Computed values

- TiSnS4 [Imma]: GGA-PBE a-axis lattice constant 6.971 Å, b-axis lattice constant 7.444 Å, cell parameter along the c axis 10.38 Å